## pristine Cu2O(111), surface Cu atom (bonded to O; 1.1 Å below the adsorbate-free surface's top heavy atom; one of 4 alike) beside reacted SiHMe3 (split into C3H9Si (on O) and OH (with O from the slab, with no bond to the surface)), 0.81 nm⁻² coverage
r2SCAN on r2SCAN+rVV10 geometries results
remark: another termination may be more stable; the surface is metastable, as it has a lower form; includes a rearrangement of the slab; other products may be lower
ground-state Bader charge of Cu: 0.25 e
Cu Bader charge (core-hole state, incl. hole charge): 0.77 e
range (max − min) of Cu 2p3/2 shifts over like atoms in the initial-state approximation: 0.11 eV

## bare (111)-oriented copper surface, surface Cu atom (bonded to 9 Cu, and to Cl of the adsorbate; level with the adsorbate-free surface's top heavy atom; one of 3 alike) beside reacted WO2Cl2 (split into ClO2W (on Cu) and Cl (on Cu)), 1.14 nm⁻² coverage
r2SCAN on r2SCAN+rVV10 geometries results
remark: other products may be lower
ground-state Bader charge of Cu: 0.15 e
Cu Bader charge (core-hole state, incl. hole charge): 0.65 e
range (max − min) of Cu 2p3/2 shifts over like atoms in the initial-state approximation: 0.07 eV